DFT results

Crystal, Symmetry, Case, Theory, Remark, Result
pre-reaction adduct MoO2Br2·HOSiH2OSiH2OH that goes on to form MoO(OSiH2OSiH2OH)(OH)Br2 in the gas phase, -, singlet; second reactant: a molecular model of a pair of neighbouring silanols; surface modeled: silica, PW6B95-D3(BJ)//ωB97X-D3(BJ), not checked against measurements, enthalpy at 298 K with respect to the infinitely separated reactants -46.5 kJ mol⁻¹
amorphous SiO2 with 4.1 OH per nm², -, "reaction O-H* + BuCN → O-(BuCN·H)* (BuCN = pentanenitrile), 1.45 nm² cell, gas at 10 Pa", transition-state theory on rev-vdW-DF2//r²SCAN+rVV10, this method missed its lab check on sticking probabilities; a lower path may exist; one patch of a glass that a learned potential made; the slab has a lower form, "activation energy of the reaction from the adsorbed state, from the local Arrhenius slope at 250 °C 1.56 eV; log10 of the surface reaction rate constant relative to the adsorbed state, k in s⁻¹, T = 250 °C -2.3; log10(k_−1/s⁻¹) for the reverse step at 250 °C 6.4; log10 of the forward rate per site in s⁻¹ at 250 °C, ignoring the reverse reaction -5.6"
SiMe3Cl adsorbed on bare monoclinic WO3(001), -, "coverage 0.92 per nm², intact", HSE06-D3//r²SCAN+rVV10, not checked against measurements, adsorption energy E_ads (negative = exothermic) -0.86 eV
bilayer of α-In2Se3-type Ga2S3 (fourfold side down) in AbBcA BcCaB stacking, -, "sites labeled bottom to top, uppercase for anions and lowercase for cations", r²SCAN+rVV10, -, d_int (distance between the layers' facing atomic planes) 3.155 Å; interlayer shear mode frequency in the rigid-layer approximation 15.9 cm^-1; layer-breathing phonon frequency with the layers treated as rigid 27.6 cm^-1
a-InGaZnO4 (cooling rate 270 K/ps), -, "Zn atom (bonded to 4 O; 2.97 Å from the defect) at an O vacancy (charge +2; the missing O was bonded to 1 In and 2 Ga; nearest metals Ga at 2.1 Å, In at 2.2 Å, Ga at 2.4 Å, Zn at 3.0 Å and Ga at 3.0 Å)", HSE06 on r²SCAN geometries, such values missed their lab check; a learned potential made the glass; includes a lasting rearrangement of the glass, electric quadrupole interaction constant C_Q(⁶⁷Zn) 9.9 MHz
an extra Hf atom in amorphous Ru50Ta50, -, "relaxed from the largest voids, mean over sites", PBEsol on r²SCAN geometries, the same calculation in r2SCAN missed its lab check; a learned potential made the glass; some hops end in hardly any well; single hops understate the barrier to diffusion, "migration barrier of the lowest-energy single hop, relative to its starting site 1.88 eV"
amorphous InGaZnO_x (In/Ga/Zn molar ratio 1/2/1), -, "O atom (bonded to 2 In, 1 Ga and 1 Zn; 3.93 Å from the defect) at interstitial H (charge -1; as a hydroxyl; nearest metals Ga at 2.4 Å, In at 2.5 Å, Ga at 2.8 Å, Ga at 2.9 Å and In at 3.0 Å)", DFT-r2SCAN, "not checked against measurements; a learned potential made the glass; it may ionize in a larger cell; metals trap two of the electrons, and in HSE06 such forms are almost never as stable as charge +1; includes a lasting rearrangement of the glass; without the cell's charged background, about 0.2 eV higher per unit of positive charge; with the core hole its sign may differ", "initial-state O 1s core-level binding energy shift relative to the O average in the defect-free film 0.10 eV; initial-state contribution to the O 1s binding energy shift, referenced to the same atom with no defect present -0.04 eV"
GeO2 with an amorphous structure, -, "reaction Ge-O + HF → Ge-F + H-O of one molecule with one Ge-O bond, local geometry of one site selected for a low transition state: Ge–O 1.73 Å, Ge–O–Ge 130°, 4 O nearest neighbours at the attacked Ge, 2 Ge at the leaving O", rev-vdW-DF2 on r²SCAN+rVV10 geometries, "barely checked against measurements; a learned potential made the glass; other bonds change too; probably about 0.2 eV too low, to judge by coupled cluster on molecules; the attacked bond doesn't fully break", energy of the activated complex relative to the free gas and the bare glass -0.12 eV; Ea (from the molecule's lowest state next to the bond) 0.38 eV
the reaction MoH(Cp)* → Mo(Cp)* + H* on Mo(110), -, -, optB88-vdW//rev-vdW-DF2, this method puts whole depositions too far uphill, "surface reaction energy ΔE, each adsorbate in its own cell 0.07 eV"
"TiN(111), with a full layer of O in the places of the next N, and H on one O in three", -, "intact adsorbed AlMe3, coverage 1.08 per nm²", r²SCAN on r²SCAN+rVV10 geometries, an idealized termination, work function of the adsorbate-covered surface 4.53 eV
hexagonal GaN, -, sulfur substitutional on nitrogen, DFT-r2SCAN, -, "nearest-neighbor S-Ga distance (charge state +1) 2.23 Å; Δr(S) from the lattice site, q = +1 0.04 Å"
Σ43 (335)[1-10] symmetric tilt grain boundary in fcc Al, -, -, DFT-r2SCAN, -, "r_void,max (void center to nearest nucleus) 2.19 Å"
a-Si3N4 surface bearing 4.3 NH2 groups and 4.3 NH groups per nm², -, "reaction N-[C2H6ClSi]* + HfCl4 → N-HfCl3* + [C2H6ClSi]Cl at a full inhibitor layer of dichlorodimethylsilane (bound by SiMe2Cl2 + H* → SiC2H6Cl* + HCl; 2.6 per nm²), less one molecule per cell,, 1.16 nm² of surface per supercell", rev-vdW-DF2//r²SCAN+rVV10, not checked against measurements; an unconfirmed saddle; its edge-sharing tetrahedra may be unusually reactive; one patch of a glass that a learned potential made; the slab has a lower form, "apparent barrier (transition state vs. separated reactants) 1.94 eV; ETS − EIS, with the adsorbed state as initial state (IS) 3.33 eV"
[Ga(C2H3N3)(OH)(H2O)4]2+ (solvent: water), -, "octahedral, singlet, ligand bound by 1 ring N, protonated at ring N; ligand, in any protonation state: 1,2,4-triazole", ωB97M-V/SMD//B3LYP-D4 with no outer waters, -, Ga-N(ring) bond order (Wiberg) 0.44; Wiberg bond order of the Ga–hydroxide bond 0.68; lowest Ga–O(H2O) WBI 0.35; WBI_max(Ga–OH₂) 0.36
amorphous InGaZnO_x (In/Ga/Zn molar ratio 1/3/6), -, "O atom (neighbours Ga at 1.82 Å (which has 4 O), Ga at 1.84 Å (4 O), Zn at 2.12 Å (4 O); 2.24 Å from the defect) at an O vacancy (charge +2; the missing O was bonded to 1 Ga and 3 Zn; nearest metals Zn at 1.9 Å, Zn at 2.4 Å, Ga at 2.8 Å, Zn at 3.0 Å and Zn at 3.1 Å), 1 eV line broadening, absolute energy scale set by the measured peak of ZnO", r²SCAN with a full core hole, not checked against measurements; a learned potential made the glass, O K-edge XAS peak cross-section (1st of 3 peaks) 0.95 Mb; O K-edge absorption cross section at the 2nd of 3 peaks 0.94 Mb; O K-edge NEXAFS cross section at the 3rd of 3 maxima 0.92 Mb
gaseous SbF, -, name: antimony monofluoride, B2GP-PLYP-D3(BJ)//ωB97X-D3(BJ), not checked against measurements, vertical ionisation energy (VIE) 8.62 eV; IP_ad 8.58 eV; VEA 1.13 eV; electron affinity E(optimized neutral) − E(optimized anion) 1.22 eV; vertical detachment energy (VDE) of the anion 1.27 eV
reaction in which H2O2 in water oxidizes the germanium–silicon bond of the SiGe model cluster GeF3-SiH3, -, "3 additional explicit water molecules, 1 M etchant, stepwise oxidation", r²SCAN-D4/SMD//B3LYP-D4, "this method missed its lab check; another path, with a much lower barrier, may be taken instead; ωB97M-V's barriers for Ge and SiGe are far above those from measured etch rates", maximum Gibbs energy rise from the reactants or any minimum to a later transition state at 25 °C 28.3 kJ mol⁻¹; log10 of the Eyring rate constant per bond (s⁻¹) at 25 °C and 1 M etchant 7.8
BCl3 on the (211) surface of rhodium, -, -, optB88-vdW//rev-vdW-DF2, the same calculation in rev-vdW-DF2 missed its lab check, E_ads (negative if bound) -1.73 eV; formation energy w.r.t. HCl(g) + BH3(g) + H2(g) -4.16 eV
junction of two Si-terminated CaF2-type CoSi2(111) electrodes separated by a layer of Cl with an areal density of 11.4 atoms nm⁻², -, "bottom to top, close-packed rows parallel, leads twinned", LAK + Landauer transport, "the same calculation in r2SCAN missed its lab check on sharp joins of pure metals; an idealized interface; tunneling, so only an order of magnitude", "RA product 258 fΩ m²; electron reflection coefficient R (mean) 99.5 %; area-normalised Landauer conductance, G/A 0.003851 ×10¹⁵ S/m²"
gaseous In(SiMe3)Cl2, -, name: dichloro(trimethylsilyl)indium, ωB97M-V//ωB97X-D3(BJ), not checked against measurements, vertical ionisation energy (VIE) 9.49 eV; IP_ad 8.68 eV; VEA 0.42 eV; electron affinity E(optimized neutral) − E(optimized anion) 1.52 eV; vertical detachment energy (VDE) of the anion 2.48 eV
Si2ON2, Cmc21, interstitial Mg, DFT-r2SCAN, the guest may have taken a host atom's site; this charge state isn't settled, nearest-neighbor Mg-O distance (charge state -3) 1.85 Å; nearest-neighbor Mg-O distance (charge state -4) 1.86 Å
gaseous Ru(MeCp)H⁻, -, "doublet, anion of: hydrido(methylcyclopentadienyl)ruthenium", r²SCAN-D4//ωB97X-D3(BJ), a ground state's spin is unsure, electronic energy difference E(quartet) − E(doublet) 0.13 eV
cubic Cu, No. 225, [110] tensile deformation with full transverse and shear relaxation, DFT-r2SCAN, not checked against measurements, engineering tensile strain at peak stress 7.5 %
hcp-Ru STGB (20-21)[1-210] with W solute, -, "replacing Ru at the most compressed boundary site, coverage of one solute atom per 0.72 nm²", DFT-r2SCAN, this method missed its lab check, E_seg vs. substitutional solute in bulk Ru (E_seg < 0: segregation favored) 0.08 eV
"TiO2:Hf (rutile, 1 Hf_Ti in 8 f.u.)", -, "(001) film, 0% epitaxial strain, C2/m structure", DFT (LDA), not checked against measurements, theoretical band-gap energy 1.9 eV
SrTiO3, Pm-3m, "cubic perovskite structure, in shear on (001) along [110], other stresses relaxed", DFT-r2SCAN, "in r2SCAN the structure is unstable, or nearly so, even before it's strained", true (Cauchy) shear stress when sheared by 21% 25.2 GPa; true (Cauchy) shear stress when sheared by 24.5% 28.6 GPa; true (Cauchy) shear stress when sheared by 28% 31.2 GPa; true (Cauchy) shear stress when sheared by 31.5% 32.7 GPa; true (Cauchy) shear stress when sheared by 35% 32.7 GPa; true (Cauchy) shear stress when sheared by 38.5% 31.7 GPa
wurtzite ZnO, -, "vacancy on the oxygen sublattice, charge +1, spin 1/2, about C3v symmetry, nucleus: Zn with 3 O at 1.93 to 1.94 Å, with the most spin, mean of 3 alike", DD-PBE0 on HSE06 geometries, this charge is never the stable one, eQV_zz/h (⁶⁷Zn) 44.2 MHz; local spin population from Voronoi analysis 0.160 electrons
gas-phase reaction Rh(allyl)(C2H4)2 + NH3 → Rh(NH2)(C2H4)2 + propene, -, -, r²SCAN-D4//PBE0-D3(BJ), not checked against measurements, enthalpy change of the reaction at 298 K 102.2 kJ mol⁻¹
"hydrogenated amorphous silicon nitride (a-SiN:H, 20 at.% H, Si44N62H26 supercell)", -, one Ne atom, PBE0-D3(BJ) on r²SCAN+rVV10 geometries, not checked against measurements; the glass is a bond-switching model, "solution energy E_sol at the lowest-energy site (gas-phase reference, negative = bound, median over 5 simulation cells) 0.03 eV"
CH2N on Al/Ir-terminated IrAl(110), -, -, rev-vdW-DF2, -, total net Bader charge summed over the adsorbate atoms -0.89 e; adsorption-induced work function shift Δφ for a surface area of 1.02 nm² per adsorbate -0.40 eV; highest-frequency harmonic mode of the adsorbate 3072 cm^-1
HfSiO4 with an amorphous structure, -, "reaction Hf-O + H2O → Hf-OH + H-O of one molecule with one Hf-O bond, one site picked for a low-lying product, d(Hf–O) = 1.87 Å, ∠Hf–O–Hf = 149°, attacked Hf bound to 6 O, leaving O to 2 Hf", r²SCAN+rVV10, a learned potential made the glass; other bonds change too; the molecule splits at another bond first; the attacked bond doesn't fully break, zero-point energy correction to the reaction energy (relative to the free gas and the empty glass) 0.10 eV
SiF2I2 on Co/Si-terminated CoSi(100), -, -, optB88-vdW//rev-vdW-DF2, the same calculation in rev-vdW-DF2 missed its lab check on binding energies, harmonic Gibbs free energy of adsorption at 10 Pa and 200 °C 0.04 eV; harmonic Gibbs free energy of adsorption at 10 Pa and 300 °C 0.30 eV; harmonic Gibbs free energy of adsorption at 10 Pa and 400 °C 0.56 eV